Computed values

At the r2SCAN+rVV10 level, an isolated Sb atom on a single WSe2 layer shows a shortest adatom–Se bond length at the global-minimum site of 3.60 Å, a vertical adatom height in the most favourable adsorption site, referenced to the clean surface's outermost atom of 3.08 Å, a net Bader charge at the lowest-energy adsorption site of 0.05 e and an absolute Hirshfeld spin moment of the adatom at its most stable site of 2.66 Bohr magnetons.